Calculated properties

| compound | symmetry | system | functional | remark | result |
|---|---|---|---|---|---|
| (110) Rh5 W4 Zn1 surface | P4/mmm | 5.8-Å-thick slab | r2SCAN | - | density of states within about 0.2 eV of the Fermi level 0.824 states/eV per atom |
| (100) Ge2 Ir2 La1 surface | P4/nmm | 8.5-Å-thick slab | PBEsol | - | density of states within about 0.2 eV of the Fermi level 0.508 states/eV per atom |
| TiCo3 | P63/mmc | (0001) surface, 6.2 Å film | PBEsol | - | density of states within about 0.2 eV of the Fermi level 1.130 states/eV per atom; spin polarisation near the Fermi level -53.41 %; largest spin moment on one atom 1.276 μB |
| (110) Cu2 Zn1 Zr1 surface | Fm-3m | 4.3-Å-thick slab | HSE12s | doubtful | density of states within about 0.2 eV of the Fermi level 0.423 states/eV per atom |
| C3 W4 | R-3m | - | r2SCAN | - | density of states within about 0.2 eV of the Fermi level 0.448 states/eV per atom |
| TiGe2 | P6222 | - | PBEsol | - | density of states within about 0.2 eV of the Fermi level 0.458 states/eV per atom |
| (100) Re3 Ru1 surface | Imm2 | 8.2-Å-thick slab | r2SCAN | - | density of states within about 0.2 eV of the Fermi level 0.701 states/eV per atom |
| (0001) Cr1 Ru3 surface | P6_3/mmc | 8.4-Å-thick slab | LDA+SOC | - | density of states within about 0.2 eV of the Fermi level 1.109 states/eV per atom |
| (0001) Hf3 In3 Zr1 surface | P6_3/m | 12.5-Å-thick slab | HISS | - | density of states within about 0.2 eV of the Fermi level 0.548 states/eV per atom |
| (001) Au1 Ga5 Ti6 surface | Immm | 5.9-Å-thick slab | r²SCAN+SOC | - | density of states within about 0.2 eV of the Fermi level 1.113 states/eV per atom |
| Mo1 Se6 V2 | C2/m | isolated sheet, 1L | LDA | doubtful: the average over energy may be far from the value at the Fermi level itself, and can even change the other way | density of states within about 0.2 eV of the Fermi level 0.370 states/eV per atom |
| Cu1 Nb1 Pt1 | - | (11-20) thin film, thickness ≈ 9 Å | HSE06 | - | density of states within about 0.2 eV of the Fermi level 0.678 states/eV per atom |
| Al1 B6 Hf2 | - | (10-10) thin film, ~9 Å slab cut parallel to {11-20} of the hexagonal parent structure, with Ti occupying the outermost Hf sites | HSEsol+SOC | - | density of states within about 0.2 eV of the Fermi level 0.348 states/eV per atom |
| (001) Pd2 Ta1 surface | I4/mmm | 4.2-Å-thick slab | r²SCAN+SOC | - | density of states within about 0.2 eV of the Fermi level 1.195 states/eV per atom |
| B2 La1 Ru2 | - | (010) thin film, thickness ≈ 9 Å | PBEsol | - | density of states within about 0.2 eV of the Fermi level 0.612 states/eV per atom |
| Ga1 Sc3 Zn2 | P4/mmm | - | r2SCAN | - | density of states within about 0.2 eV of the Fermi level 0.701 states/eV per atom |
| Pt | I4/mmm | - | r2SCAN | - | density of states within about 0.2 eV of the Fermi level 1.091 states/eV per atom; mean Fermi velocity 6.760 10⁵ m/s |
| (010) As1 Sb3 Sc6 Se2 surface | C2/m | 5.9-Å-thick slab | PBEsol | - | density of states within about 0.2 eV of the Fermi level 0.607 states/eV per atom |
| (010) Al1 Ta3 surface | Cmcm | 9.5-Å-thick slab | HISS+SOC | - | density of states within about 0.2 eV of the Fermi level 0.534 states/eV per atom |
| ordered ZrSe0.75Te1.25 | Pm | isolated sheet, 1L | r²SCAN+D3(BJ) | - | density of states within about 0.2 eV of the Fermi level 0.143 states/eV per atom |
| Cu4 Pd1 Pt5 | P4/mmm | - | HISS | doubtful | density of states within about 0.2 eV of the Fermi level 0.495 states/eV per atom |
| (010) Ag1 Pt5 Zn6 surface | Cmmm | 12.0-Å-thick slab | r²SCAN+SOC | - | density of states within about 0.2 eV of the Fermi level 0.343 states/eV per atom |
| HfZrSn | P4/nmm | (001) surface, 7.9 Å film | r2SCAN | - | density of states within about 0.2 eV of the Fermi level 0.627 states/eV per atom |
| Nb2Ni | I4/mcm | (101) surface, 11.4 Å film | HISS | - | density of states within about 0.2 eV of the Fermi level 0.756 states/eV per atom |
| Rh2Pd | I4/mmm | (100) surface, 8.1 Å film | r2SCAN | - | density of states within about 0.2 eV of the Fermi level 1.745 states/eV per atom |
| IrCoNiAl3 | Amm2 | (010) surface, 6.2 Å film | r2SCAN | - | density of states within about 0.2 eV of the Fermi level 0.382 states/eV per atom; spin polarisation near the Fermi level -14.45 %; largest spin moment on one atom 1.465 μB |
| (110) In3 Pd1 Sc4 surface | P4/mmm | 7.0-Å-thick slab | PBEsol | - | density of states within about 0.2 eV of the Fermi level 0.984 states/eV per atom |
| Zr5Ru4Ni | P4/mmm | - | PBEsol | - | density of states within about 0.2 eV of the Fermi level 0.614 states/eV per atom |
| Ga1 Mg1 Pd2 Sr1 | I-4m2 | - | HISS+SOC | - | density of states within about 0.2 eV of the Fermi level 0.382 states/eV per atom |
| Nb1 Se6 Zr2 | C2/m | isolated sheet, 1L | r²SCAN+SOC | - | density of states within about 0.2 eV of the Fermi level 0.367 states/eV per atom |
| (010) ordered Ta0.5Nb0.5W3 surface | Imm2 | 6.7-Å-thick slab | PBEsol | - | density of states within about 0.2 eV of the Fermi level 0.960 states/eV per atom |
| (110) Cu2 Ga1 Zr1 surface | Fm-3m | 4.3-Å-thick slab | rev-vdW-DF2 | - | density of states within about 0.2 eV of the Fermi level 0.787 states/eV per atom |